| compound | space group | case | theory | remark | result |
|---|---|---|---|---|---|
| Ga₃AsSb₂ | P3m1 | zinc incorporated on the gallium sublattice (Zn_{Ga}) (next to 4 Sb), sublattice concentration 1/12 | SevenNet-l3i5 (machine-learned potential) | - | energy of substitution 0.01 eV |
| Cu₂InAlO₄ | P-3m1 | neutral copper vacancy defect (Vac_{Cu}), 32-atom simulation cell | PBE | - | calculated maximum gap around the Fermi energy 1.081 eV; calculated E_LUMO − E_HOMO 0.000 eV |
| beta-titanous chloride | - | zirconium incorporated on the titanium sublattice (Zr_{Ti}), dopant: Zr, 25% | PBE | doubtful: the k-mesh, or the interpolation on it, may be too coarse | spin polarization near the Fermi level 43.37 %; M_tot per cell 0.648 μ_B; maximum local spin moment 0.198 μ_B |
| Ge₄H | - | 2D slab, F substituted for the outermost H atoms | revPBE+D3(BJ) | - | ionization potential 6.99 eV |
| TaNbO₅ | P2/m | neutral niobium vacancy defect (Vac_{Nb}), 28-atom simulation cell | PBEsol | - | M_tot per cell 2.998 μ_B |
| TiGeO4 | Cmmm | (010) surface, 12.9 Å film | PBEsol | - | electron affinity (EA) 6.41 eV |
| InSb | Imm2 | (100) surface, 14.0 Å film | PBEsol | - | ⟨d_NN⟩ 2.994 Å; slab thickness between the outermost nuclei 11.23 Å; minimum distance between any two atoms 2.944 Å |
| TiNiGe | Pnma | (100)-oriented surface, 9.2 Å thin film | r2SCAN | - | workfunction 2.83 eV |